m-ZrO₂, F at the O position (FO), charge 0, spin 1/2, on the O site with 3 Zr at a mean 2.09 Å, about C1 symmetry, nucleus: Zr with 7 O at 2.06 to 2.25 Å, 3.41 Å from the atom with the most spin by hybrid DFT (HSE06) (remark: hardly checked against measurements for such a metal; the orbital term is left out, and may be large; the isotropic part lacks core polarization) => anisotropic component (A∥ − A_iso)/2 of the ⁹¹Zr hyperfine tensor 1.15 MHz
HfZrO4 (Pc), F on O's site next to interstitial H, polar orthorhombic phase, Hf and Zr in alternate (001) planes, charge +1, spin 1/2, on the O site with 1 Hf and 2 Zr at a mean 2.11 Å, about C1 symmetry, nucleus: Zr with 6 O at 2.10 to 2.40 Å and 1 F at 2.20 Å, with the most spin by hybrid DFT (HSE06) (remark: hardly checked against measurements for such a metal; this charge is never the stable one; the orbital term is left out, and may be large; the isotropic part lacks core polarization) => anisotropic component (A∥ − A_iso)/2 of the ⁹¹Zr hyperfine tensor -13.2 MHz
ZrSiO4 (I41/amd), N on O's site, charge 0, spin 1/2, about Cs symmetry, nucleus: Zr with 7 O at 2.13 to 2.33 Å and 1 N at 2.28 Å, 2.28 Å from the atom with the most spin by DD-PBE0 on HSE06 geometries (remark: the isotropic part lacks core polarization) => anisotropic component (A∥ − A_iso)/2 of the ⁹¹Zr hyperfine tensor 0.47 MHz
diamond cubic Si, Zr interstitial (Zrᵢ), charge +2, spin 1, about C3v symmetry, nucleus: Zr with 10 Si at 2.52 to 2.85 Å, part of the defect and with the most spin by DD-PBE0 on HSE06 geometries (remark: hardly checked against measurements for such a metal; the orbital term is left out, and may be large; the isotropic part lacks core polarization) => anisotropic component (A∥ − A_iso)/2 of the ⁹¹Zr hyperfine tensor 2.69 MHz